- MoCp(CO)2(NO) adsorbed on Mo(110): rev-vdW-DF2 (remark: some starts fell apart, so it may be short-lived) longest C-O bond length within the adsorbate 1.36 Å, Mo-N bond length within the adsorbate 2.00 Å, N-O bond length within the adsorbate 1.48 Å